When Al3Au2La2 (C2/m) is calculated with DFT-r2SCAN, the theoretical band gap including spin-orbit coupling is 0.00 eV.
We ran DFT-r2SCAN on Pd2Ag2AuIn2 (C2/m) and found that its theoretical band gap including spin-orbit coupling is 0.00 eV.
When Sn2PtSr (Immm) is calculated with DFT-r2SCAN, the theoretical band gap including spin-orbit coupling is 0.00 eV.
We ran DFT-HSE06 on Pd4Te3Se2 (C2/m) and found that its theoretical band gap including spin-orbit coupling is 0.00 eV.
We ran r²SCAN+rVV10 on BiGaIn2 (P2_1/m) and found that its theoretical band gap including spin-orbit coupling is 0.00 eV.
We ran DFT-r2SCAN on Sr2PtAu2 (C2/m) and found that its theoretical band gap including spin-orbit coupling is 0.00 eV.
When Y4GeBi2Se (P2/m) is calculated with DFT-HSE06, the theoretical band gap including spin-orbit coupling is 0.00 eV.
We ran DFT-r2SCAN on Y2Rh3PtGe4 (P-4m2) and found that its theoretical band gap including spin-orbit coupling is 0.00 eV.
We ran DFT-r2SCAN on La2CePt3Sn3 (Amm2) and found that its theoretical band gap including spin-orbit coupling is 0.00 eV.
We ran DFT-r2SCAN on Co2Hf2Sc (P4/mbm) and found that its theoretical band gap including spin-orbit coupling is 0.00 eV.
When IrNi2Hf2 (P4/mbm) is calculated with DFT-r2SCAN, the theoretical band gap including spin-orbit coupling is 0.00 eV.
We ran DFT-r2SCAN on Ga4Ir5W (P4/mmm) and found that its theoretical band gap including spin-orbit coupling is 0.00 eV.
When Au3Pd4Zr2 (C2/m) is calculated with DFT-r2SCAN, the theoretical band gap including spin-orbit coupling is 0.00 eV.
We ran r²SCAN+rVV10 on BiSn2Ca2 (P4/mbm) and found that its theoretical band gap including spin-orbit coupling is 0.00 eV.
When SnGeS2 (Pmm2) is calculated with DFT-HSE06, the theoretical band gap including spin-orbit coupling is 0.00 eV.
When Ca3BiP (P2/m) is calculated with r²SCAN+rVV10, the theoretical band gap including spin-orbit coupling is 0.00 eV.
We ran DFT-r2SCAN on Pt5Rh5Nb2 (C2/m) and found that its theoretical band gap including spin-orbit coupling is 0.00 eV.
We ran DFT-HSE06 on Na4Zn2SnGe (Amm2) and found that its theoretical band gap including spin-orbit coupling is 0.00 eV.
We ran r²SCAN+rVV10 on Cs6CmS4 (P6_3mc) and found that its theoretical band gap including spin-orbit coupling is 0.59 eV.
When MnCs4Sb2Br12 (R-3m) is calculated with DFT-HSE06, the theoretical band gap including spin-orbit coupling is 2.60 eV.
We ran DFT-r2SCAN on Zn20Ir2U (Fd-3m) and found that its theoretical band gap including spin-orbit coupling is 0.00 eV. Experiment gives Zn20Ir2U (Fd-3m) a band gap of 0 eV (a metal, no gap).
When YRhPtSi2 (P4/nmm) is calculated with DFT-r2SCAN, the theoretical band gap including spin-orbit coupling is 0.00 eV.
We ran DFT-r2SCAN on In4PtPd3 (R-3m) and found that its theoretical band gap including spin-orbit coupling is 0.00 eV.
We ran DFT-r2SCAN on Mg14NiBi (P-6m2) and found that its theoretical band gap including spin-orbit coupling is 0.00 eV.
We ran DFT-r2SCAN on Ga2Ni9Ta (P4/mmm) and found that its theoretical band gap including spin-orbit coupling is 0.00 eV.
We ran DFT-r2SCAN on PtCu2 (I41/amd) and found that its theoretical band gap including spin-orbit coupling is 0.00 eV.
We ran DFT-r2SCAN on NiFePaH6 (P-6m2) and found that its theoretical band gap including spin-orbit coupling is 0.00 eV.
When BiSnNb (Fddd) is calculated with DFT-r2SCAN, the theoretical band gap including spin-orbit coupling is 0.00 eV.
We ran DFT-r2SCAN on Sn3NiLa3Ge2 (P-62m) and found that its theoretical band gap including spin-orbit coupling is 0.00 eV.
When SnY6Te3Se2 (C2/m) is calculated with DFT-HSE06, the theoretical band gap including spin-orbit coupling is 0.00 eV.
When ZnSnBiSb (R3m) is calculated with DFT-HSE06, the theoretical band gap including spin-orbit coupling is 0.00 eV.
When Pu2CeLiS4 (P2/m) is calculated with DFT-r2SCAN, the theoretical band gap including spin-orbit coupling is 0.00 eV.